Calculated properties

gaseous MoCl5(thf)⁺, singlet, cation of: pentachloro(tetrahydrofuran)molybdenum | PBE0-D3(BJ)//ωB97X-D3(BJ) | E(triplet) − E(singlet) 0.68 eV